ordered GeSe0.75Te0.25 in P2_1/m, monoclinic was studied in LDA, where its hole mass (harmonic mean over directions) equals 0.461 m_e.
Within r2SCAN+SOC, the (010) face of Cu5Rh in C2/m, monoclinic (d_slab = 7.3 Å) is found to have a work function of 4.7 eV.
Within PBEsol+D3(BJ), Cu2LiSi in Fm-3m, cubic is found to have a density of states within about 0.2 eV of the Fermi level of 0.222 states/eV per atom and a mean Fermi velocity of 10.75 10⁵ m/s.
The (11-20) face of Ni2PdCo3 in P3m1, trigonal (d_slab = 6.3 Å) was studied in HSE06 (remark: doubtful: it includes the strain energy of another functional's geometry), where its surface energy equals 1.2 J/m².